DFT results

Task: estimate the HSE06@PBE result for a (100)-cut slab of Al2O3 (about 12 Å thick).
Answer: computed smallest direct gap 6.335 eV

As measured, the (10-10) surface of SiO2 (P3221) has a surface energy of 1.03 J/m² (quartz, (10-10) face).
Task: estimate the LAK result for the (10-10) face of quartz (SiO2) (P3221) (11.4 Å film) (remark: doubtful: it includes the strain energy of another functional's geometry).
Answer: surface energy 2.74 J/m²

Q: What does DFT (PBE) give for the (11-20) face of InAlZnO4 (R3m) (4.9 Å film)?
A: The electron affinity is 4.46 eV.

Q: What does PW91 give for the (10-10) face of GaSc2N3 (P-3m1) (8.2 Å film) (remark: doubtful: it includes the strain energy of another functional's geometry)?
A: The surface energy is 2.60 J/m².

Task: estimate the r2SCAN meta-GGA result for a freestanding sheet of HfZrSe2Te2 (P2/m) (2 layers).
Answer: work function 5.03 eV

Q: What does r²SCAN+D3(BJ)-ATM give for Ti3MoSi2C6 (C2)?
A: The density of states within about 0.4 eV of the Fermi level is 0.430 states/eV per atom.

Q: What does PET-OMat-S (machine-learned potential) give for FeCo8Se6S2 (I4/mmm)?
A: The bulk modulus is 108 GPa.

Task: estimate the r2SCAN meta-GGA result for boron at the carbon position (site 2 of 3) in SiGe5C6 (P31m) (1 in 18).
Answer: substitution energy 1.12 eV